crystal & space group & case & functional & remark & E$_{surf}$ [J m-2] \\
\hline
BaNiCu2 & R-3m & (11-20) surface, 6.2 Å film & r²SCAN & - & 0.99 \\
ZrNiGa (10$\bar{1}$0) surface & P$\bar{6}$2m, No. 189 & t$_{film}$ = 5.9 Å & PBEsol & - & 2.37 \\
Ta$_{3}$Pd (100) surface & Cmmm, No. 65 & t$_{film}$ = 5.2 Å & PET-OMat-S (machine-learned potential) & - & 2.44 \\
BaBi$_{3}$ (111) surface & Pm$\bar{3}$m, No. 221 & t$_{film}$ = 5.8 Å & PBEsol & - & 0.40 \\
Ga$_{5}$NPAs$_{3}$ (100) surface & Imm2, No. 44 & t$_{film}$ = 7.6 Å & WC & doubtful: it includes the strain energy of another functional's geometry & 0.68 \\
β-SrCN$_{2}$ (10$\bar{1}$0) surface & R$\bar{3}$m, No. 166 & t$_{film}$ = 6.8 Å & r²SCAN+SOC & doubtful: it includes the strain energy of another functional's geometry & 0.91 \\
AuAg$_{4}$ (10$\bar{1}$1) surface & R$\bar{3}$m, No. 166 & t$_{film}$ = 9.9 Å & vdW-DF-C09 & doubtful: it includes the strain energy of another functional's geometry & 1.51 \\
NaBeP (11$\bar{2}$0) surface & P$\bar{6}$m2, No. 187 & t$_{film}$ = 3.7 Å & PBEsol & - & 0.93 \\
MgAg$_{2}$SiS$_{4}$ (100) surface & I$\bar{4}$2m, No. 121 & t$_{film}$ = 5.5 Å & HSE06 & - & 0.29 \\
CaPdMnGe$_{2}$ (100) surface & I$\bar{4}$m2, No. 119 & t$_{film}$ = 6.2 Å & PBEsol & - & 1.34 \\
Cd4HgS3Te2 & Cm & (010) surface, 6.5 Å film & HSE06 & - & 0.29 \\
ZnSiSb2 & I-42d & (110) surface, 8.5 Å film & MS1 & doubtful: it includes the strain energy of another functional's geometry & 0.64 \\
YAg$_{8}$ (101) surface & I4/mmm, No. 139 & t$_{film}$ = 7.6 Å & r²SCAN+SOC & doubtful: it includes the strain energy of another functional's geometry & 0.99 \\
BaGa2Ge2 & P-3m1 & (10-11) surface, 13.4 Å film & r²SCAN & - & 0.38 \\
PdAuCu$_{3}$ (001) surface & C2/c, No. 15 & t$_{film}$ = 8.7 Å & WC & doubtful: it includes the strain energy of another functional's geometry & 1.71 \\
Au$_{2}$Sn$_{2}$Sb (010) surface & Cmc2$_{1}$, No. 36 & t$_{film}$ = 18.8 Å & HSE12s & doubtful: it includes the strain energy of another functional's geometry & 0.50 \\
CaMgPt$_{2}$Al$_{2}$ (10$\bar{1}$0) surface & P$\bar{3}$m1, No. 164 & t$_{film}$ = 15.2 Å & MS-B86bl & doubtful: it includes the strain energy of another functional's geometry & 1.64 \\
TaMo (010) surface & C2/m, No. 12 & t$_{film}$ = 4.5 Å & MACE-MPA-0 (machine-learned potential) & - & 2.60 \\
Cu$_{2}$HgGeS$_{3}$Te (010) surface & Cm, No. 8 & t$_{film}$ = 11.9 Å & PET-MAD-S 1.6 (machine-learned potential) & - & 0.41 \\
FeCo5Pd & R3m & (11-20) surface, 5.1 Å film & r²SCAN & doubtful: it includes the strain energy of another functional's geometry & 2.15 \\
MgCdSeTe (010) surface & Cc, No. 9 & t$_{film}$ = 13.2 Å & PBEsol & - & 0.34 \\
CoIn5 & I4/mcm & (100) surface, 10.4 Å film & WC & doubtful: it includes the strain energy of another functional's geometry & 0.72 \\
AuInSb (11$\bar{2}$0) surface & P3m1, No. 156 & t$_{film}$ = 12.2 Å & PBEsol & - & 0.65 \\
Hf$_{2}$GaN (11$\bar{2}$0) surface & R3m, No. 160 & t$_{film}$ = 7.9 Å & r²SCAN & - & 2.04 \\
Si3C2Ge & Cm & (010) surface, 9.3 Å film & PET-MAD-S 1.6 (machine-learned potential) & - & 1.43 \\
Pd$_{2}$NiAu (11$\bar{2}$0) surface & R$\bar{3}$m, No. 166 & t$_{film}$ = 8.3 Å & AM05 & doubtful: it includes the strain energy of another functional's geometry & 1.86 \\
Mn$_{2}$PtPd (110) surface & Pmmm, No. 47 & t$_{film}$ = 6.6 Å & PET-OMat-S (machine-learned potential) & not the ground state & 1.27 \\
Ti$_{2}$AlO$_{5}$ (001) surface & Cmcm, No. 63 & t$_{film}$ = 19.3 Å & HSE06 & doubtful: it includes the strain energy of another functional's geometry & 1.59 \\
ZrGe (110) surface & Pnma, No. 62 & t$_{film}$ = 3.4 Å & PBEsol & - & 1.74 \\
TaCoCuAl (110) surface & P4mm, No. 99 & t$_{film}$ = 8.0 Å & r²SCAN & - & 2.08 \\
Fe$_{7}$Co (100) surface & I4/mmm, No. 139 & t$_{film}$ = 5.9 Å & HSE06 & doubtful: it includes the strain energy of another functional's geometry & 2.22 \\
Ti4C3O & R-3m & (11-20) surface, 4.6 Å film & r²SCAN & - & 3.43 \\